First-principles data

According to r2SCAN, AlRhO3 (space group P63/mmc) has a theoretical density of 5.98 g/cm³, a formation energy ΔE_cp relative to the most competing phases of 39 meV atom⁻¹ and a cohesive energy per atom of 5.59 eV per atom.
According to r2SCAN, CdNa4O3 (space group Cc) has a K_0 of 49 GPa.
At the r2SCAN level, RuMo4 (space group R-3m) shows an rms Fermi velocity of 4.85 10⁵ m/s, a plasma frequency for light polarized along a of 6.33 eV, a b-axis plasma energy ħω_p of 6.33 eV and a plasma frequency for light polarized along c of 6.63 eV.
At the HSE06 level, Li4Sc2O5 (space group Cmmm) shows a theoretical bandgap energy of 5.09 eV.
According to r2SCAN, MoVB2 (space group Amm2) has a K_0 of 308 GPa.
According to BSE on r2SCAN, TlRb3O3 (space group P2_1/c) has a linear dichroism at the O 1s absorption edge of 3.12 Mb and a BSE core-exciton binding energy of the first O K-edge peak of 0.8 eV.
At the r2SCAN+rVV10 level, Pt2Ge3 (space group Pnma) shows a modulus of rigidity of 66 GPa and a Young's modulus of elasticity of 172 GPa.
At the HSE06 level, SrSn3Te4 (space group Pm) shows a theoretical E_g^dir of 0.64 eV.
At the HSE06 level, cesium metatitanate (space group Cmcm) shows an E_f of -2.43 eV per atom.
According to r2SCAN+rVV10, the (110) surface of La3SnO (space group Pm-3m) has a vacuum work function of 2.52 eV.
At the r2SCAN+rVV10 level, the (001) surface of BaCdSe2 (space group Pnma) shows a γ_surf of 0.64 J m⁻².
According to r2SCAN, In2PbK2O6 (space group Cmcm) has an ε_∞ (r2SCAN) of 3.59.
At the r2SCAN level, TlICl4 (space group I4/mcm) shows an E_f of -0.63 eV per atom.
According to r2SCAN, quartz-type boron arsenate has a theoretical density of 4.00 g/cm³, a formation energy ΔE_cp relative to the most competing phases of 30 meV atom⁻¹ and a cohesive energy per atom of 5.20 eV per atom. Experimentally, it has a density of 4.004 g/cm³ (high-pressure trigonal, quartz type, calculated from X-ray cell).
According to AMSET (on HSE06's bands), CdIn2GeN4 (space group I-42m) has a μ_e in the photodiode of 1818.5 cm²/(V s) and a hole mobility in the photodiode of 70.5 cm²/(V s).
At the Slack's formula on r2SCAN+rVV10's elastic constants level, AlGaMgS4 (space group I-4) shows a lattice thermal conductivity at 300 K from the Slack model of 4.6 W/mK.